DFT results

When C16H16ClN3O4 (P-1, #2) is calculated with r2SCAN + spin-orbit coupling, the electronic band gap at the r2SCAN+SOC level is 3.52 eV.
We ran r2SCAN + spin-orbit coupling on PdTeO4 (C2/c) and found that its electronic band gap at the r2SCAN+SOC level is 1.26 eV.
When O8PbRb2Zr3 (R3m, #160) is calculated with r2SCAN + spin-orbit coupling, the electronic band gap at the r2SCAN+SOC level is 3.94 eV.
When AgCaO9P3 (P-1, #2) is calculated with r2SCAN + spin-orbit coupling, the electronic band gap at the r2SCAN+SOC level is 3.61 eV.
When C6H14N4S2 (P-1, #2) is calculated with r2SCAN + spin-orbit coupling, the electronic band gap at the r2SCAN+SOC level is 4.74 eV.
When AlCl6In2K (P-3m1, #164) is calculated with r2SCAN + spin-orbit coupling, the electronic band gap at the r2SCAN+SOC level is 4.03 eV.
In experiments on Mg3Sb2 (hexagonal, P-3m1), the band gap is 0.82 eV. We ran r2SCAN + spin-orbit coupling on Mg3Sb2 (C2/m) and found that its electronic band gap at the r2SCAN+SOC level is 0.69 eV.
When Cl2CuNa (Pnma, #62) is calculated with r2SCAN + spin-orbit coupling, the electronic band gap at the r2SCAN+SOC level is 3.02 eV.
We ran r2SCAN + spin-orbit coupling on TlNpO4 (C2/c) and found that its electronic band gap at the r2SCAN+SOC level is 1.23 eV.
When AlBi2Na3 (Ibam, #72) is calculated with r2SCAN + spin-orbit coupling, the electronic band gap at the r2SCAN+SOC level is 0.21 eV.
We ran r2SCAN + spin-orbit coupling on AuBi5Sr8 (I-4, #82) and found that its electronic band gap at the r2SCAN+SOC level is 0.39 eV.
When NH4NaS (R-3m) is calculated with r2SCAN + spin-orbit coupling, the electronic band gap at the r2SCAN+SOC level is 3.50 eV.
We ran r2SCAN + spin-orbit coupling on BaBr4F4Pb3 (P4mm, #99) and found that its electronic band gap at the r2SCAN+SOC level is 2.97 eV.
We ran r2SCAN + spin-orbit coupling on Br4Cl2Cs2Zr (C2/m, #12) and found that its electronic band gap at the r2SCAN+SOC level is 3.19 eV.
We ran r2SCAN + spin-orbit coupling on C15H15F2NO3 (P-1) and found that its electronic band gap at the r2SCAN+SOC level is 2.89 eV.
We ran r2SCAN + spin-orbit coupling on Cl6InK3 (P2_1/c, #14) and found that its electronic band gap at the r2SCAN+SOC level is 4.22 eV.
We ran r2SCAN + spin-orbit coupling on RbAgCdSe2 (Cmme) and found that its electronic band gap at the r2SCAN+SOC level is 1.86 eV.
When AlGeSe3 (P-31m, #162) is calculated with r2SCAN + spin-orbit coupling, the electronic band gap at the r2SCAN+SOC level is 1.70 eV.
We ran r2SCAN + spin-orbit coupling on O8PdSrV2 (P-3m1, #164) and found that its electronic band gap at the r2SCAN+SOC level is 1.93 eV.
When BeH3Rb (P2_1/c, #14) is calculated with r2SCAN + spin-orbit coupling, the electronic band gap at the r2SCAN+SOC level is 4.75 eV.
We ran r2SCAN + spin-orbit coupling on CuKSSe2Th (Cmcm, #63) and found that its electronic band gap at the r2SCAN+SOC level is 1.94 eV.
In the lab, O8P2SrTi (phase not stated) shows an optical gap of 3.6 eV (UV absorption edge, UV-Vis absorption). We ran r2SCAN + spin-orbit coupling on O8P2SrTi (C2/m, #12) and found that its electronic band gap at the r2SCAN+SOC level is 3.04 eV.
When Ba4Bi3KO (I4/mcm, #140) is calculated with r2SCAN + spin-orbit coupling, the electronic band gap at the r2SCAN+SOC level is 0.87 eV.
When glaserite-type BaMgNa2O8P2 (P-3m1, #164) is calculated with r2SCAN + spin-orbit coupling, the electronic band gap at the r2SCAN+SOC level is 5.87 eV.
We ran r2SCAN + spin-orbit coupling on CeMoN4Sr (P2_1/m, #11) and found that its electronic band gap at the r2SCAN+SOC level is 1.24 eV.
When ordered KI0.5Br0.5 (R-3m, #166) is calculated with r2SCAN + spin-orbit coupling, the electronic band gap at the r2SCAN+SOC level is 4.21 eV.
We ran r2SCAN + spin-orbit coupling on SrCaCdO2Cl2 (Cm) and found that its electronic band gap at the r2SCAN+SOC level is 3.84 eV.
We ran r2SCAN + spin-orbit coupling on BaNiO8P2 (P-3, #147) and found that its electronic band gap at the r2SCAN+SOC level is 1.60 eV.
We ran r2SCAN + spin-orbit coupling on KSn2Se4 (Cm) and found that its electronic band gap at the r2SCAN+SOC level is 1.61 eV.
We ran r2SCAN + spin-orbit coupling on CdHfO6Te (P-31c, #163) and found that its electronic band gap at the r2SCAN+SOC level is 2.85 eV.
When C17H17ClN2O2 (Pc, #7) is calculated with r2SCAN + spin-orbit coupling, the electronic band gap at the r2SCAN+SOC level is 2.28 eV.
In the lab, BaGa4Se7 (Pc) shows a band gap of 2.64 eV. We ran r2SCAN + spin-orbit coupling on BGSe (BaGa4Se7) (Pmn2_1, #31) and found that its electronic band gap at the r2SCAN+SOC level is 2.16 eV.